crystal  space group  method  unscreened Drude plasma energy [eV]  minimum Drude plasma frequency over polarization directions [eV]  ħω of the lowest plasmon [eV]  −ε_1/ε_2 at 633 nm  solar-weighted absorptance of an optically thick sample [%]  visible light transmittance of a 10 nm film [%]
Mg6ZrBi  Amm2  DFT (r2SCAN)  2.33  1.92  12.30  0.24  36  17